Computed values

Compound & Space group & System & Method & Remark & Formation energy [eV] \\
\hline
MnS & R-3m & neutral S vacancy, 28-atom cell, Mn-rich & GGA-PBEsol & - & 2.0 \\
ordered Mo0.5W0.5S2 & P-6m2 & neutral S vacancy (next to 3 Mo), 24-atom supercell, referenced to the pure elements & PBE+D3(BJ) & - & 3.3 \\
SnGeS2Se2 & C2/m & neutral Sn vacancy, 36-atom cell, from the pure elements & PET-OMAD-S+D3(BJ) (machine-learned potential) & doubtful: the cell, or its vacuum, may be too small for this result & 3.1 \\
NbW3S8 & P-6m2 & neutral S vacancy (site 2 of 4), 36-atom supercell, referenced to the pure elements & revPBE & doubtful: it includes the strain energy of another functional's geometry & 2.8 \\